Computed values

Crystal	Symmetry	Case	Method	Remark	Result
ordered In0.5Al0.5As0.5Sb0.5	R3m	(11-20) facet, 6.5 Å slab	DFT (PBEsol)	-	conduction band minimum below the vacuum level 4.77 eV
ordered LiZnAs0.25P0.75	P-43m	-	DFT-LDA	doubtful	ε(0) 15.3
GaAlNAs	P3m1	-	DFT (PBE)	-	near-Fermi-level density of states (DOS, window half-width ≈ 0.4 eV) 0.137 states/eV per atom
LaCo2B2	I4/mmm	(100) facet, 3.6 Å slab	DFT (PBEsol)	-	near-Fermi-level density of states (DOS, window half-width ≈ 0.2 eV) 0.484 states/eV per atom
NbCoNiSi2	I-4m2	(100) facet, 3.6 Å slab	DFT (PBEsol)	-	work function Φ 4.61 eV
boron nitride	-	Si-on-N substitution (Si_N) in a sheet, 1-in-16 replacement	DFT (PBE)	-	net magnetic moment of the simulation cell (spin only) 1 μB; maximum spin magnetic moment on a single atom 0.260 μB
ScAlO3	R3c	Mg substituting for Al, 1 in 8	DFT (PBE)	-	theoretical maximum bandgap in the neighbourhood of the Fermi energy 4.748 eV; theoretical E_gap (HOMO-LUMO) 0.000 eV
Fe2CoNi	P4/mmm	(110) facet, 5.4 Å slab	DFT (PBE)	-	work function Φ 4.63 eV